First-principles data

B4NPSb2 (R3m), at 1 GPa / PBEsol / average DOS within approximately ±0.2 eV of the Fermi level: 0.073 states/eV per atom
Ge5 Si2 Sn1 (P3m1) / PBE / average DOS within approximately ±0.2 eV of the Fermi level: 0.074 states/eV per atom
cubic ScN, ε = +1.5% along [001], all other strain components zero / WC / average DOS within approximately ±0.2 eV of the Fermi level: 0.025 states/eV per atom / strain energy: 3.078 meV/atom / uniaxial normal stress (compression negative): 5.811 GPa
As2 Ba1 Mn2 (I4/mmm), +1% isotropic strain within the (001) plane / PBEsol (remark: doubtful) / average DOS within approximately ±0.2 eV of the Fermi level: 0.177 states/eV per atom
Au1 Ni2 Sn1 (P4/mmm), +1.2% isotropic strain within the (001) plane / PBE / average DOS within approximately ±0.2 eV of the Fermi level: 0.581 states/eV per atom / average band velocity magnitude at E$_{F}$: 3.814 10⁵ m/s / strain energy: 1.164 meV/atom / average in-plane normal stress (+ tensile, − compressive): 0.947 GPa
NbWSSe3 (P3m1), +2% biaxial strain in the (0001) plane / r²SCAN+D3(BJ) / average DOS within approximately ±0.2 eV of the Fermi level: 0.493 states/eV per atom / strain energy: 11.46 meV/atom / average in-plane normal stress (+ tensile, − compressive): 4.414 GPa
In1 S2 Ta1 (P$\bar{6}$m2), ε = +1.5% along [1$\bar{1}$00], all other strain components zero / PBEsol / average DOS within approximately ±0.2 eV of the Fermi level: 0.318 states/eV per atom / average band velocity magnitude at E$_{F}$: 5.053 10⁵ m/s / strain energy: 1.911 meV/atom / uniaxial normal stress (compression negative): 2.288 GPa
N5 Nb4 Ti1 (Immm) / PBE+SOC / average DOS within approximately ±0.2 eV of the Fermi level: 0.363 states/eV per atom